Simulation summary

Crystal, Symmetry, System, Theory, Remark, Result
hexagonal lithium cobalt oxide (Li8CoO6), P63cm, "+2% uniaxial deformation along [0001], cell otherwise fixed", CHGNet 0.3.0 (machine-learned potential), -, strain energy per atom 1.040 meV per atom; σ_uniaxial (tensile > 0) 1.654 GPa
PtNi2, Immm, -2% uniaxial strain along [100], MEAM (force field), -, volume per atom 12.2 Å³ per atom
monoclinic intermetallic NbAlBi, Cc, -, DFT-LDA, -, density of states within about 0.4 eV of the Fermi energy 0.607 states/eV per atom
trigonal ordered CdSe0.5Te0.5, P3m1, (0001) in-plane biaxial strain of +0.75%, GGA-PBE, without LO-TO splitting, top zone-centre optical mode 163 1/cm